Computed values

With optB86b-vdW, we obtain for a SnSSe (S-Sn-Se from the bottom) on PtSe2 bilayer midway between AbC AcB and AbC BaC stacking (sites lettered from the bottom, anions in capitals, strained to a common lattice) (remark: not checked against measurements; rough, as the gap is nearly or fully closed) a potential step (top vacuum minus bottom vacuum) of 301.0 mV. Calculations on a parallel bilayer of MgCl2 on HfS2 in AbC AbC stacking (sites lettered from the bottom, anions in capitals, strained to a common lattice) with HSE06-D3(BJ) on r²SCAN+rVV10 geometries (remark: not checked against measurements) yield a potential step (top vacuum minus bottom vacuum) of 67.5 mV. With rev-vdW-DF2, we obtain for a bilayer of HfSSe (Se-Hf-S from the bottom) on HfS2 in AbC AbC stacking (sites lettered from the bottom, anions in capitals, strained to a common lattice) (remark: not checked against measurements) a potential step (top vacuum minus bottom vacuum) of -7.3 mV, an interlayer shear mode (SM) frequency for rigid layers of 16.8 cm-1 and a wavenumber of the rigid-layer breathing mode of 31.5 cm-1. With rev-vdW-DF2, we obtain for SnSSe over SnS2 (Se, Sn and S planes from the bottom up) at the AbC AbC/AbC BcA midpoint stacking (sites lettered from the bottom, anions in capitals, strained to a common lattice) (remark: not checked against measurements) a potential step (top vacuum minus bottom vacuum) of -258.0 mV. Calculations on a bilayer of MoSiGeN4 (N-Si-N-Mo-N-Ge-N from the bottom) on MoSi2N4 in AbBcBbA CbBaBbC stacking (sites lettered from the bottom, anions in capitals, strained to a common lattice) with HSE06-D3(BJ) on r²SCAN+rVV10 geometries (remark: not checked against measurements) yield a potential step (top vacuum minus bottom vacuum) of -586.9 mV. Calculations on a bilayer of boron phosphide on MoSSe (S-Mo-Se from the bottom) in AbA Bc stacking (sites lettered from the bottom, anions in capitals, strained to a common lattice) with HSE06-D3(BJ) on r²SCAN+rVV10 geometries (remark: not checked against measurements) yield a potential step (top vacuum minus bottom vacuum) of 910.6 mV. Calculations on PtS2 under PtSSe (S-Pt-Se from the bottom), AbC BaC-stacked bilayer (sites lettered from the bottom, anions in capitals, strained to a common lattice) with optB86b-vdW (remark: not checked against measurements) yield a potential step (top vacuum minus bottom vacuum) of 594.2 mV, an interlayer shear mode (SM) frequency for rigid layers of 19.6 cm-1 and a wavenumber of the rigid-layer breathing mode of 29.9 cm-1. With rev-vdW-DF2, we obtain for a parallel bilayer of MgBr2 on ZrSe2 in AbC CaB stacking (sites lettered from the bottom, anions in capitals, strained to a common lattice) (remark: not checked against measurements) a potential step (top vacuum minus bottom vacuum) of 135.3 mV. Calculations on a bilayer of GaSe-type In2SeTe (Se-In-In-Te from the bottom) in AbbA BaaB stacking (sites lettered from the bottom, anions in capitals) with rev-vdW-DF2 (remark: not checked against measurements) yield a potential step (top vacuum minus bottom vacuum) of 511.7 mV, an interlayer shear mode (SM) frequency for rigid layers of 11.0 cm-1 and a wavenumber of the rigid-layer breathing mode of 22.2 cm-1. With optB86b-vdW, we obtain for a bilayer of H-WSeTe (Te-W-Se from the bottom) on H-WSeTe (Se-W-Te from the bottom) in AbA BcB stacking (sites lettered from the bottom, anions in capitals) (remark: not checked against measurements) a potential step (top vacuum minus bottom vacuum) of -29.9 mV, an interlayer shear mode (SM) frequency for rigid layers of 13.5 cm-1, a wavenumber of the rigid-layer breathing mode of 22.5 cm-1, a splitting between the two highest valence bands at K of 49 meV and an average electrostatic potential at the top-layer atoms relative to the bottom-layer atoms of -26.7 mV. Calculations on a PtSSe (S-Pt-Se from the bottom) on HfS2 bilayer midway between AbC AcB and AbC BaC stacking (sites lettered from the bottom, anions in capitals, strained to a common lattice) with HSE06-D3(BJ) on r²SCAN+rVV10 geometries (remark: not checked against measurements) yield a potential step (top vacuum minus bottom vacuum) of 696.9 mV. Calculations on a parallel bilayer of MgBr2 on HfSe2 in AbC AbC stacking (sites lettered from the bottom, anions in capitals, strained to a common lattice) with rev-vdW-DF2 (remark: not checked against measurements) yield a potential step (top vacuum minus bottom vacuum) of 130.4 mV, an interlayer shear mode (SM) frequency for rigid layers of 14.8 cm-1 and a wavenumber of the rigid-layer breathing mode of 29.6 cm-1. With HSE06-D3(BJ) on r²SCAN+rVV10 geometries, we obtain for an antiparallel bilayer of GaSe-type AlS on HfS2 in AbC AccA stacking (sites lettered from the bottom, anions in capitals, strained to a common lattice) (remark: not checked against measurements) a potential step (top vacuum minus bottom vacuum) of 10.4 mV. Calculations on a parallel bilayer of GaSe-type AlSe on PtSe2 midway between AbC AbbA and AbC BccB stacking (sites lettered from the bottom, anions in capitals, strained to a common lattice) with rev-vdW-DF2 (remark: not checked against measurements) yield a potential step (top vacuum minus bottom vacuum) of 204.9 mV. Calculations on a bilayer of SnSSe (S-Sn-Se from the bottom) on ZrSe2 in AbC BcA stacking (sites lettered from the bottom, anions in capitals, strained to a common lattice) with optB86b-vdW (remark: not checked against measurements; rough, as the gap is nearly or fully closed) yield a potential step (top vacuum minus bottom vacuum) of 197.2 mV, an interlayer shear mode (SM) frequency for rigid layers of 12.8 cm-1 and a wavenumber of the rigid-layer breathing mode of 30.5 cm-1. Calculations on an antiparallel bilayer of H-WTe2 on SnS2 in AbC BaB stacking (sites lettered from the bottom, anions in capitals, strained to a common lattice) with optB86b-vdW (remark: not checked against measurements; rough, as the gap is nearly or fully closed) yield a potential step (top vacuum minus bottom vacuum) of 395.8 mV, an interlayer shear mode (SM) frequency for rigid layers of 12.7 cm-1 and a wavenumber of the rigid-layer breathing mode of 26.3 cm-1. With optB86b-vdW, we obtain for ZrSe2 under ZrSSe (S-Zr-Se from the bottom), AbC CaB-stacked bilayer (sites lettered from the bottom, anions in capitals, strained to a common lattice) (remark: not checked against measurements) a potential step (top vacuum minus bottom vacuum) of -60.2 mV. With rev-vdW-DF2, we obtain for parallel bilayer of ZnBr2 in the CdI2 structure on PtSe2, stacking AbC–AbC (sites lettered from the bottom, anions in capitals, strained to a common lattice) (remark: not checked against measurements) a potential step (top vacuum minus bottom vacuum) of 231.8 mV, an interlayer shear mode (SM) frequency for rigid layers of 14.5 cm-1 and a wavenumber of the rigid-layer breathing mode of 25.3 cm-1. Calculations on a bilayer of ZrSSe (Se-Zr-S from the bottom) on SnS2 in AbC CaB stacking (sites lettered from the bottom, anions in capitals, strained to a common lattice) with rev-vdW-DF2 (remark: not checked against measurements) yield a potential step (top vacuum minus bottom vacuum) of -77.1 mV. With HSE06-D3(BJ) on r²SCAN+rVV10 geometries, we obtain for HfSe2 under ZrSSe (S-Zr-Se from the bottom), AbC AcB-stacked bilayer (sites lettered from the bottom, anions in capitals, strained to a common lattice) (remark: not checked against measurements) a potential step (top vacuum minus bottom vacuum) of -46.1 mV. Calculations on a bilayer of GaSe-type GaInSe2 (Se-Ga-In-Se from the bottom) on SnSe2 in AbC CaaC stacking (sites lettered from the bottom, anions in capitals, strained to a common lattice) with optB86b-vdW (remark: not checked against measurements) yield a potential step (top vacuum minus bottom vacuum) of -173.2 mV. With HSE06-D3(BJ) on r²SCAN+rVV10 geometries, we obtain for a bilayer of GaSe-type Ga2SeTe (Se-Ga-Ga-Te from the bottom) on ZrSe2 midway between AbC AccA and AbC BaaB stacking (sites lettered from the bottom, anions in capitals, strained to a common lattice) (remark: not checked against measurements) a potential step (top vacuum minus bottom vacuum) of 337.9 mV. With optB86b-vdW, we obtain for a bilayer of PtSSe (S-Pt-Se from the bottom) in AbC CbA stacking (sites lettered from the bottom, anions in capitals) (remark: not checked against measurements) a potential step (top vacuum minus bottom vacuum) of 1307.8 mV. Calculations on few-layer MoS2 (N = 6) with AbA BcB CaC BcB AbA BcB stacking (sites lettered from the bottom, anions in capitals) with HSE06-D3(BJ) on r²SCAN+rVV10 geometries (remark: not checked against measurements) yield a potential step (top vacuum minus bottom vacuum) of -49.4 mV and a vertical electric polarisation P_2D (upwards taken as positive) of -0.437 pC/m.